DFT-HSE06 run on O₉W₂Y₂ in P1̄, #2, same cell size and shape as La₂W₂O₉ finished: calculated smallest direct gap = 4.462 eV
DFT-HSE06 run on BaH₆Mg₂ in P4/mmm, #123 finished: calculated smallest direct gap = 3.888 eV
DFT-HSE06 run on Ag₂GeS₂Se₂Sr in C2, #5 finished: calculated smallest direct gap = 1.383 eV, orientationally averaged effective hole mass (harmonic average) = 0.381 m_0
DFT-PBEsol run on CdNaO₂Tl in C2/m, #12 finished: calculated smallest direct gap = 0.853 eV
optB88-vdW run on LiO₄ScZn₂ in I4̄2m, #121 finished: calculated smallest direct gap = 2.960 eV
RS-DDH run on Cs₃F₄Tl in R3m, #160, +2% biaxial strain parallel to (0001) finished: calculated smallest direct gap = 7.569 eV
r2SCAN+D3(BJ) run on Cl₃In in R3̄, #148, under 3 GPa finished: calculated smallest direct gap = 4.234 eV
GW (G0W0@r2SCAN) run on I₄KNaTl₂ in P2/m, #10 finished: calculated smallest direct gap = 4.476 eV
DFT-HSE06 run on As₂O₅Si in Cmc2₁, #36 (remark: doubtful: this method may have relaxed the cell to another structure than the given one) finished: calculated smallest direct gap = 4.926 eV
DD-PBE0+SOC run on BaHfO₈P₂ in C2/m, #12, uniaxially strained by +0.75% along [001] finished: calculated smallest direct gap = 8.749 eV
DFT-HSE06 run on AlBiGaP in P4̄m2, #115, same cell size and shape as GaAlPSb finished: calculated smallest direct gap = 0.503 eV
DFT-HSE06 run on Hg₂SnTe₄Zn in Pmm2, #25 finished: calculated smallest direct gap = 1.273 eV, orientationally averaged effective hole mass (harmonic average) = 0.534 m_0
GW (G0W0@r2SCAN) run on In₂Se₄Zn in P4̄2m, #111 finished: calculated smallest direct gap = 2.028 eV [observed: In2Se4Zn (phase not stated): smallest direct gap = 2.0 eV]
DFT-PBEsol run on Cl₃Cs in R3̄m, #166, same cell size and shape as CsBr₃ finished: calculated smallest direct gap = 2.636 eV
SCAN run on half-Heusler BiRhZr, -2% biaxial strain parallel to (001) finished: calculated smallest direct gap = 1.569 eV
DD-r2SCANH run on ferroelectric LiO₃Ta in R3c, #161, +3% biaxial strain parallel to (0001) finished: calculated smallest direct gap = 5.831 eV [observed: unstrained LiO3Ta (R3c): smallest direct gap = 4.9 eV (298 K)]